Simulation summary

formula	symmetry	case	functional	result
Ti3GaC(100) surface	No. 127	5.8 Å thick	HSE06 hybrid DFT	density of states N(E) averaged over approximately E_F ± 0.2 eV 0.354 states/eV per atom
ordered Zn0.5Cd0.5GeO3	No. 146	-	DFT (PBEsol)	formation enthalpy -1.52 eV/atom